First-principles data

LiBa$_{2}$OsO$_{6}$ (No. 225) / DFT-r2SCAN / highest ν$_{NQR}$(O): 0.564 MHz
Rb$_{2}$KIrH$_{6}$ (No. 225) / DFT-r2SCAN / highest ν$_{NQR}$(H): 0.070 MHz
NaSr$_{4}$B$_{3}$N$_{6}$ (No. 229) / DFT-r2SCAN / highest ν$_{NQR}$(N): 0.418 MHz
Fr$_{2}$RbScI$_{6}$ (No. 225) / r2SCAN+rVV10 / highest ν$_{NQR}$(I): 82.2 MHz
PbSn$_{3}$Cl$_{8}$ (No. 221) / r2SCAN+rVV10 / highest ν$_{NQR}$(Cl): 0.678 MHz
Ba$_{2}$PdTiO$_{6}$ (No. 225) / DFT-r2SCAN / highest ν$_{NQR}$(O): 2.52 MHz
Sr2MnScO6 (Fm-3m) / r2SCAN+U / highest ν$_{NQR}$(O): 0.532 MHz
K$_{2}$FePuO$_{6}$ (No. 225) / r2SCAN+U / highest ν$_{NQR}$(O): 1.49 MHz